Simulation summary

compound	symmetry	functional	ΔE_f [eV/atom]
H3 Li1 Ni2 O14 P4	Cc	r²SCAN+U	-2.08
Bi2 O10 Se1 Te2	C2/c	r²SCAN+rVV10	-1.17